DFT results

compound & symmetry & case & theory & remark & result \\
\hline
LaAl$_{2}$GaN$_{4}$ & Pmm2, orthorhombic & - & PBEsol & - & lowest optical phonon at the zone centre (negative if imaginary) 107.3 cm⁻¹; mean electronic relative permittivity 6.929; long-wavelength refractive index (mean over directions) 2.632 \\
ordered LiScSe$_{1.5}$Te$_{0.5}$ & C2, monoclinic & - & r²SCAN & - & lowest optical phonon at the zone centre (negative if imaginary) 60.86 cm⁻¹; mean electronic relative permittivity 4.919; long-wavelength refractive index (mean over directions) 2.218 \\
Co$_{2}$N (dicobalt nitride) & Pnnm, orthorhombic & - & PET-OMat-S (machine-learned potential) & - & lowest optical phonon at the zone centre (negative if imaginary) 111.2 cm⁻¹ \\
YSeO3F & P21/m & -0.75% uniaxial strain along [100] & r2SCAN+D3(BJ)-ATM & - & lowest optical phonon at the zone centre (negative if imaginary) 48.97 cm⁻¹; mean electronic relative permittivity 2.833; long-wavelength refractive index (mean over directions) 1.683 \\
NiCu$_{2}$Si & I$\bar{4}$m2, tetragonal & - & PBEsol & - & lowest optical phonon at the zone centre (negative if imaginary) 145.3 cm⁻¹ \\
ZrIrCu & Cmcm, orthorhombic & - & SevenNet-0 (machine-learned potential) & - & lowest optical phonon at the zone centre (negative if imaginary) 48.97 cm⁻¹ \\
CaZrGeO$_{5}$ & C2/c, monoclinic & - & PBEsol & - & lowest optical phonon at the zone centre (negative if imaginary) -41.17 cm⁻¹; mean electronic relative permittivity 3.948; long-wavelength refractive index (mean over directions) 1.987 \\
ordered Ti$_{2}$BiSb$_{2.5}$As$_{0.5}$ & Amm2, orthorhombic & under biaxial strain of -2.4% in the (010) plane & PET-OMat-S (machine-learned potential) & - & lowest optical phonon at the zone centre (negative if imaginary) 65.30 cm⁻¹ \\
AgCuHfSe$_{3}$ & Cmcm, orthorhombic & - & PBEsol & - & lowest optical phonon at the zone centre (negative if imaginary) 36.60 cm⁻¹ \\
GaVO4 & P2/c & - & PBEsol & - & lowest optical phonon at the zone centre (negative if imaginary) 107.4 cm⁻¹; mean electronic relative permittivity 7.475; long-wavelength refractive index (mean over directions) 2.734 \\
Ag$_{2}$HgGeSe$_{2}$Te$_{2}$ & Fmm2, orthorhombic & +3% uniaxial deformation along [100] & PET-MAD-S 1.6 (machine-learned potential) & - & lowest optical phonon at the zone centre (negative if imaginary) 12.09 cm⁻¹ \\
BaTeI & Immm & - & r²SCAN & - & lowest optical phonon at the zone centre (negative if imaginary) 32.44 cm⁻¹; mean lattice thermal conductivity at 300 K 1.004 W/(m K); mean lattice thermal conductivity at 300 K with a single isotope of each element 1.006 W/(m K) \\
B2 ruthenium aluminide & Pm$\bar{3}$m, cubic & under biaxial strain of -0.75% in the (110) plane & vdW-DF3-opt2 & - & lowest optical phonon at the zone centre (negative if imaginary) 311.1 cm⁻¹ \\
La$_{2}$NiN$_{2}$ & I4/mmm, tetragonal & - & MACE-MPA-0 (machine-learned potential) & - & lowest optical phonon at the zone centre (negative if imaginary) 92.94 cm⁻¹ \\
WTiCN & R3m, rhombohedral & at 7.5 GPa & PET-OMat-S (machine-learned potential) & - & lowest optical phonon at the zone centre (negative if imaginary) 167.8 cm⁻¹ \\
ordered Mg$_{0.25}$Cd$_{0.5}$Hg$_{0.25}$Te & P$\bar{4}$2m, tetragonal & at 3 GPa & HISS & - & lowest optical phonon at the zone centre (negative if imaginary) 23.42 cm⁻¹ \\
MnCuAl2 & P4/mmm & - & PET-OMat-S (machine-learned potential) & doubtful: it relaxed to a cell whose proportions differ from the given one's by over 8% & lowest optical phonon at the zone centre (negative if imaginary) 166.0 cm⁻¹ \\
TaGe2 & P6222 & at 10 GPa & HSE12s & - & lowest optical phonon at the zone centre (negative if imaginary) 73.76 cm⁻¹ \\
ScIrCoAl & F$\bar{4}$3m, cubic & - & r²SCAN & - & lowest optical phonon at the zone centre (negative if imaginary) 199.9 cm⁻¹ \\
AlPd$_{2}$ & I4/mmm, tetragonal & - & HSE06 & - & lowest optical phonon at the zone centre (negative if imaginary) 113.6 cm⁻¹ \\
In2Al2P3Sb & R3m & +2% biaxial strain in the (11-20) plane, other dimensions held & PBEsol & - & lowest optical phonon at the zone centre (negative if imaginary) 43.47 cm⁻¹ \\
TiNbMo$_{4}$ & F$\bar{4}$3m, cubic & - & HSE06 & - & lowest optical phonon at the zone centre (negative if imaginary) 168.9 cm⁻¹ \\
KHI$_{2}$ & I4/mcm, tetragonal & under biaxial strain of +1.5% in the (001) plane & r²SCAN & - & lowest optical phonon at the zone centre (negative if imaginary) 28.53 cm⁻¹; mean electronic relative permittivity 3.280; long-wavelength refractive index (mean over directions) 1.811; birefringence (extraordinary less ordinary index) -0.257 \\
Li$_{2}$LaInTe$_{4}$ & P2/m, monoclinic & - & PET-MAD-S 1.6 (machine-learned potential) & - & lowest optical phonon at the zone centre (negative if imaginary) 33.77 cm⁻¹ \\